Computed values

When orthorhombic CaSiZn [Imma] is calculated with PET-OMAD-S (machine-learned potential), the heat of formation is -0.35 eV/atom.

When NbMo4Si [Amm2] is calculated with DFT-r2SCAN, the largest Si–ligand distance in the first coordination shell is 3.238 Å.